Calculated properties

formula & system & theory & remark & E$_a$ (from the adsorbed state) [eV] & barrier height measured from the separated reactants [eV] & reverse activation energy relative to the adsorbed products [eV] \\
\hline
low-cristobalite SiO$_2$(101) carrying 4.9 NH$_2$ per 100 Å² & reaction N-H* + GaMe3 → N-GaMe2* + CH4 (first ligand exchange), A$_{cell}$ = 1.63 nm² & RPBE//r2SCAN+rVV10 & r2SCAN+rVV10 missed its lab check on barriers; the surface is metastable, as it has a lower form & 1.41 & 1.17 & 1.55 \\